DFT (r2SCAN) run on monoclinic TiSn3S4Te4 [C2, monoclinic], Bi_{Sn} (next to 2 S and 4 Te), 1-in-6 replacement finished: lattice parameter a = 12.87 angstrom, b-axis length = 7.840 angstrom, lattice parameter c = 7.882 angstrom, avg. dopant–NN distance (6 neighbors) = 3.004 angstrom, lattice volume change on a per-atom basis = 2.449 %
DFT (r2SCAN) run on (100) orthorhombic CaPd2Sn surface [Pna21, orthorhombic], film 11.2 angstroms in thickness finished: average nearest-neighbour interatomic distance = 2.721 angstrom, extent of the slab's atomic coordinates along the surface normal = 10.21 angstrom, separation of the closest pair of atoms = 2.592 angstrom
DFT (r2SCAN) run on (010) monoclinic Y3Au2Ge4 surface [C2/m, monoclinic], film 8.7 angstroms in thickness finished: surface energy σ = 1.1 J/m^2
DFT (LDA) run on monoclinic La3AuAl3 [C2/m, monoclinic], Va_{La}[0] (next to 6 Al, 2 Au and 3 La), 42-atom supercell, referenced to the pure elements (remark: doubtful: it includes the strain energy of another functional's geometry) finished: defect formation energy = 2.3 eV
HSEsol run on tetragonal SrAgZnSi2 [I-4m2, tetragonal], In_{Zn}, 1-in-5 replacement finished: DOS within ~0.4 eV of E_F = 0.184 states/eV per atom
DFT (r2SCAN) run on CaPd6As4 [P-6m2], P substituting for As (9-fold site), 1 in 12 finished: ΔE_sub = -0.2 eV
DFT (r2SCAN) run on monoclinic ordered Zr0.25Ti0.75Si0.875Ge0.125 [Cm, monoclinic], Va_{Zr}[0], 32-site supercell finished: mean radial shift ⟨Δr⟩ of the defect's first neighbours (negative if inward) = -0.110 angstrom, maximum displacement of a host atom from its unrelaxed position = 0.184 angstrom
hybrid DFT (HSE06) run on (100) tetragonal NaAcPb2S4 surface [I4/mmm, tetragonal], film 14.8 angstroms in thickness finished: average nearest-neighbour interatomic distance = 2.881 angstrom, extent of the slab's atomic coordinates along the surface normal = 12.00 angstrom, separation of the closest pair of atoms = 2.803 angstrom